DFT results

Task: estimate the PBEsol (partly with r2SCAN force constants) + T-matrix and Boltzmann transport result for the Ni_Al defect in sapphire (alumina) (defects of charge +1 at 1×10²⁰ cm⁻³, no scattering by free electrons or holes, mean over crystal directions) (remark: the same calculation in r2SCAN missed its lab check on dopants that give free carriers).
Answer: LTC at 300 K with the defect modelled solely by its mass difference ΔM 33.3 W/(m K)